Q: What does DFT-PBE give for KMnP2S7 (C2)?
A: The average distance from the Mn site to its 6 nearest neighbors is 2.470 Å.